compound & system & method & remark & transition-state Si–C distance (reacting atoms) [Å] & transition-state Hf–O distance (reacting atoms) [Å] & transition-state Si–O distance (reacting atoms) [Å] & transition-state Hf–C distance (reacting atoms) [Å] \\
\hline
amorphous SiO$_2$ with 4.1 OH/nm² & reaction O-[C3H9Si]* + Hf(MeCp)2Me2 → O-Hf(MeCp)2Me* + [C3H9Si]Me (Hf(MeCp)2Me2 = dimethylbis(methylcyclopentadienyl)hafnium) at a full inhibitor layer of (dimethylamino)trimethylsilane (bound by SiMe3(NMe2) + H* → SiC3H9* + C2H7N; 2.8 per nm²), lateral cell area: 1.45 nm² & r2SCAN+rVV10 & one patch of a glass that a learned potential made; the slab has a lower form & 2.07 & 3.22 & 2.03 & 2.53 \\